Simulation summary

| crystal | symmetry | method | ΔH$_f$ [eV/atom] | measured |
|---|---|---|---|---|
| CsAlSnSe3 | Cmc21 | PBE | -0.88 | - |
| Cs3AuF4 | Pm-3m | r2SCAN | -2.08 | - |
| In$_2$Se$_3$ | P-3m1, No. 164 | r²SCAN+rVV10 | -0.65 | In2Se3 (hexagonal): formation enthalpy = -343 kJ/mol |
| Ba$_2$ZrGeO$_6$ | P6$_3$/mmc, No. 194 | r2SCAN | -3.04 | - |
| Sm$_2$V$_2$O$_3$S$_2$ | I4/mmm, No. 139 | r2SCAN | -2.65 | - |
| Li$_2$FeO$_3$ | Cmc2$_1$, No. 36 | r²SCAN+U | -1.72 | - |
| Mn5Ni3As4 | Pm | r2SCAN | -0.39 | - |
| Tl3CrCl5 | C2/c | r²SCAN+U+rVV10 | -1.20 | - |